Computed values

Crystal; System; Theory; Remark; Electron work function [eV]
HgTl; (110) film, about 11 Å thick; PBEsol; doubtful; 3.86